{"formula": "Al5Mo", "sg": "R-3c, No. 167", "case": "off-stoichiometric, +0.2 at.% Mo", "xc": "RPBE + dilute-defect thermodynamics", "remark": "the same calculation in r2SCAN missed its lab check on diffusion in compounds; a lower path may exist", "apparent activation energy for diffusion parallel to c by the Al interstitial mechanism at 300 °C, formation and migration energies combined [eV]": 5.02, "apparent activation energy for diffusion parallel to c by the Mo interstitial mechanism at 300 °C, formation and migration energies combined [eV]": 5.03}
{"formula": "Al3Sc", "sg": "Pm-3m, No. 221", "case": "off-stoichiometric, +0.2 at.% Sc", "xc": "r2SCAN + dilute-defect thermodynamics", "remark": "this method missed its lab check on diffusion in compounds; no saddle was resolved above the path's highest minimum; the saddle point is unconfirmed", "Arrhenius activation energy of diffusion by Al interstitials at 300 °C, including defect formation and migration [eV]": 3.61}